Simulation summary

m-phase HfO$_{2}$(001) contacted on both sides by Ti$_{3}$AlC(001), C atom (bonded to 6 Ti at 2.02 to 2.10 Å; 2.9 Å from the defect's centre; 2.0 Å into the electrode from the electrode's other outer plane) at interstitial H (4.1 Å into the electrode from the electrode's outer plane) in a stack | DFT-r2SCAN (remark: one small model of the interface; the stack's own moments are left out) | Bader charge of C (ground state) -2.29 e
lone Cr ad-atom on Ag(111) | r2SCAN+rVV10 | distance to the nearest Ag atom (at its lowest site) 2.73 Å | height above the clean surface's outermost atom (at its lowest site) 2.10 Å | Bader charge (at its lowest site) 0.48 e | magnitude of its Hirshfeld spin moment (at its lowest site) 4.80 μB | energy in the hcp hollow less that in the fcc hollow 0.007 eV
heavily iodine-doped ZnSe (F-43m, 1.4×10²¹ dopant atoms/cm³ on 6.25% of the selenium sites), periodic array of neutral dopants, at the undoped r2SCAN lattice, no spin-orbit coupling | TASK on r2SCAN geometries (remark: the same calculation in HSE06 missed its lab check) | rise of the absorption edge (undoped host with as many electrons in rigid bands) 1.339 eV | optical effective mass (undoped host with as many electrons in rigid bands) 0.431 m_e | unscreened plasma energy (undoped host with as many electrons in rigid bands) 2.10 eV
a-HfO$_{2}$ surface, F surface density 6.7 nm⁻², ligand transfer F* + GaCl3 → Cl* + GaFCl2, which hands Cl to a top Hf atom (originally bonded to 5 F and 1 O), 1.19 nm² cell | ωB97M-V//r2SCAN+rVV10 (remark: r2SCAN+rVV10 missed its lab check on barriers; a higher saddle may lie on the way; a lower path may exist; one patch of a glass that a learned potential made; the barrier may be largely the molecule's release from another site; the surface is metastable, as it has a lower form) | activation barrier (from the adsorbed state) 0.66 eV | transition-state energy (relative to the separated reactants) -0.92 eV | reverse barrier (from the adsorbed products) 0.26 eV
zinc-blende ZnS (F-43m), B migration by the interstitial mechanism, path: the lowest for long-range travel, charge -1 | DFT-r2SCAN (remark: not checked against measurements) | migration barrier 0.69 eV
the reaction Mo(CH2CHCH2)Cp(CO)2* → Mo(CH2CHCH2)(CO)2* + (Cp)* on Mo(321) precovered with 1.8 CH2CHCH2 per nm², 1.67 nm² cell | rev-vdW-DF2 (remark: the layer rearranges into a higher form than its reference, and a lower one may exist; the search may have missed a lower arrangement of the layer) | Mo-C distance in the transition state (breaking bond) 3.28 Å | magnitude of the transition state's imaginary frequency (rigid slab) 75 cm-1 | net Bader charge on the adsorbate in the transition state -3.27 e | zero-point correction to the forward barrier -0.06 eV
reaction Rh(cod)(Cp)* → Rh(cyclo[CCH2CH2CHCHCH2CH2CH])(Cp)* + H* on Rh(211) precovered with 7.9 O per nm², 1.78 nm² cell, cod: 1,5-cyclooctadiene | harmonic transition-state theory on r2SCAN+rVV10//rev-vdW-DF2 (remark: the same calculation in rev-vdW-DF2 missed its lab check on clean surfaces' barriers; the surface itself rearranges; the layer rearranges into a higher form than its reference, and a lower one may exist; an adsorbate's ring lies on the surface, and has nearly left its metal; the barrier may be too high, as the path starts above the reactants' lowest state; the slab's lower magnetic state isn't used; may be too fast, as any rise to the separated fragments isn't counted) | log10 of the forward rate constant in s⁻¹ (200 °C) 4.0 | log10 of the forward rate constant in s⁻¹ (300 °C) 5.7 | log10 of the forward rate constant in s⁻¹ (400 °C) 6.8
single Sn adatom on β-Si3N4(10-10) with 4.5 NH2 and 4.5 NH per nm², unreacted with the surface | rev-vdW-DF2 (remark: the same calculation in r2SCAN+rVV10 missed its lab check; may include a change of the surface itself; the program warned about an electronic state) | binding energy against the free atom (positive if bound) 1.33 eV